crystal & symmetry & case & functional & remark & electron affinity [eV] \\
\hline
YSc₂In₂N₅(110) & I4/mmm & 7.0 Å thick film & r2SCAN & - & 3.26 \\
Cs2Sb & Pnma & (010) surface, 9.5 Å film & HSE06 & doubtful & 1.27 \\
YWN3 & C2/m & (010) surface, 7.1 Å film & MS-PBEl & - & 3.41 \\
CoPTe(100) & Pca2₁ & 5.8 Å thick film & mBEEF & - & 4.66 \\
Hf3S3Se2Te & - & sheet & HSEsol & doubtful & 4.82 \\
CdZn₂S₂Se(11-20) & R3m & 7.9 Å thick film & PBEsol & - & 3.92 \\
CdSnCl₆(10-10) & R-3 & 9.0 Å thick film & PBEsol & - & 5.98 \\
ZnVO3 & P-1 & (001) surface, 19.9 Å film & PBEsol & - & 4.52 \\
HNiOCl(010) & R3m & 9.7 Å thick film & PBEsol & - & 5.58 \\
WSTe & - & two-dimensional crystal & PBEsol & - & 3.71 \\
scandium(III) telluride(11-20) & R-3 & 7.0 Å thick film & HSEsol & - & 4.38 \\
MgCdSSe(11-20) & P3m1 & 4.2 Å thick film & HSE12 & - & 3.11 \\
In3Al2Sb5 & Imm2 & (100) surface, 9.0 Å film & HSE06 & - & 3.77 \\
InGaS2Se & Cmc21 & sheet, 3 layers & HSE06+D3 & doubtful: the cell may not be fully relaxed & 4.37 \\
InBP₂(11-20) & P3m1 & 7.2 Å thick film & r2SCAN & - & 4.09 \\
MgLa₂O₄(110) & Cmce & 12.5 Å thick film & PBEsol & - & 1.47 \\
manganese hexafluorotitanate(001) & Fm-3m & 15.8 Å thick film & PBEsol & - & 5.19 \\
ThRhSb(110) & F-43m & 9.4 Å thick film & r2SCAN & - & 3.17 \\
Ga4BP4Sb & R3m & (11-20) surface, 7.6 Å film & r2SCAN & - & 4.34 \\
Ga₂GeTe(110) & I-42d & 4.2 Å thick film & LDA & - & 4.15 \\
Sr₂Cu₂ZnO₂S₂(100) & I4/mmm & 6.0 Å thick film & PBEsol & - & 3.40 \\
BaCa3Se4 & P4/mmm & (110) surface, 15.3 Å film & HSEsol & - & 2.11 \\
Rb2KAs & P63/mmc & (11-20) surface, 14.6 Å film & r2SCAN & - & 2.33 \\
Pb₅SnSe₆ & Amm2 & two-dimensional crystal, 2-layer stack & BEEF-vdW & doubtful & 3.29 \\